Zn2Pt9Ti (P4/mmm) by DFT-r2SCAN → states at the Fermi level per eV per atom of its element (Ti 3d) 0.56, states at the Fermi level per eV per atom of its element (Pt 5d) 0.81, states at the Fermi level per eV per atom of its element (Zn 3d) 0.015
VPu2K2S6 (C2/m) by r²SCAN+rVV10 → states at the Fermi level per eV per atom of its element (Pu 6d) 0.031, states at the Fermi level per eV per atom of its element (Pu 5f) 0.95, states at the Fermi level per eV per atom of its element (V 3d) 0.93, states at the Fermi level per eV per atom of its element (S 3p) 0.034
GaRh6Cr (P4/mmm) by DFT-r2SCAN → states at the Fermi level per eV per atom of its element (Cr 3d) 0.83, states at the Fermi level per eV per atom of its element (Rh 4d) 0.85, states at the Fermi level per eV per atom of its element (Ga 4s) 0.11, states at the Fermi level per eV per atom of its element (Ga 4p) 0.11
Co6Nb3Ta4 (R-3m) by DFT-r2SCAN → states at the Fermi level per eV per atom of its element (Ta 5d) 0.94, states at the Fermi level per eV per atom of its element (Nb 4d) 0.63, states at the Fermi level per eV per atom of its element (Co 3d) 0.80